DFT results

When triclinic C9H11NO6S (P-1) is calculated with r2SCAN+rVV10 shifted to the HSE06 gap, the direct absorption onset at α = 1 μm⁻¹ is 3.16 eV, the calculated absorption onset energy minus bandgap is 0.09 eV, the direct absorption onset at α = 10 μm⁻¹ is 3.33 eV, the α_direct at λ = 589 nm is 0.00 per μm and the maximum theoretical PV efficiency for a 0.5-micrometer-thick absorber (direct absorption only) is 2.6 %.
When C14H10Br2HgN4S2 (C2/c) is calculated with r2SCAN+rVV10 shifted to the HSE06 gap, the direct absorption onset at α = 1 μm⁻¹ is 3.85 eV, the calculated absorption onset energy minus bandgap is 0.07 eV, the direct absorption onset at α = 10 μm⁻¹ is 4.18 eV, the α_direct at λ = 589 nm is 0.00 per μm and the maximum theoretical PV efficiency for a 0.5-micrometer-thick absorber (direct absorption only) is 0.2 %.
We ran r2SCAN shifted to the HSE06 gap on tetragonal Zr2TiO6 (P42/mnm) and found that its direct absorption onset at α = 1 μm⁻¹ is 4.63 eV, its calculated absorption onset energy minus bandgap is 0.44 eV, its direct absorption onset at α = 10 μm⁻¹ is 4.81 eV, its α_direct at λ = 589 nm is 0.00 per μm and its maximum theoretical PV efficiency for a 0.5-micrometer-thick absorber (direct absorption only) is 0.0 %.
We ran r2SCAN shifted to the HSE06 gap on monoclinic VAsO4 (P21/c) and found that its direct absorption onset at α = 1 μm⁻¹ is 3.07 eV, its calculated absorption onset energy minus bandgap is 0.08 eV, its direct absorption onset at α = 10 μm⁻¹ is 3.18 eV, its α_direct at λ = 589 nm is 0.00 per μm and its maximum theoretical PV efficiency for a 0.5-micrometer-thick absorber (direct absorption only) is 3.8 %.
We ran r2SCAN shifted to the HSE06 gap on tetragonal ordered K0.25Na0.75H (I4/mmm) and found that its direct absorption onset at α = 1 μm⁻¹ is 4.55 eV, its calculated absorption onset energy minus bandgap is 0.53 eV, its direct absorption onset at α = 10 μm⁻¹ is 4.94 eV, its α_direct at λ = 589 nm is 0.00 per μm and its maximum theoretical PV efficiency for a 0.5-micrometer-thick absorber (direct absorption only) is 0.0 %.
When triclinic NaTm(SeO4)2 (P-1) is calculated with r2SCAN shifted to the HSE06 gap (remark: 4f levels left out), the direct absorption onset at α = 1 μm⁻¹ is 6.22 eV, the calculated absorption onset energy minus bandgap is 0.59 eV, the direct absorption onset at α = 10 μm⁻¹ is 6.81 eV, the α_direct at λ = 589 nm is 0.00 per μm and the maximum theoretical PV efficiency for a 0.5-micrometer-thick absorber (direct absorption only) is 0.0 %.
We ran r2SCAN+rVV10 shifted to the HSE06 gap on In2ZrBr4Cl2 (C2/m) and found that its direct absorption onset at α = 1 μm⁻¹ is 3.23 eV, its calculated absorption onset energy minus bandgap is 0.38 eV, its direct absorption onset at α = 10 μm⁻¹ is 3.46 eV, its α_direct at λ = 589 nm is 0.00 per μm and its maximum theoretical PV efficiency for a 0.5-micrometer-thick absorber (direct absorption only) is 2.5 %.
We ran r2SCAN shifted to the HSE06 gap on Er2(SeO3)3 (P-1) (remark: 4f levels left out) and found that its direct absorption onset at α = 1 μm⁻¹ is 5.65 eV, its calculated absorption onset energy minus bandgap is 0.15 eV, its direct absorption onset at α = 10 μm⁻¹ is 5.92 eV, its α_direct at λ = 589 nm is 0.00 per μm and its maximum theoretical PV efficiency for a 0.5-micrometer-thick absorber (direct absorption only) is 0.0 %.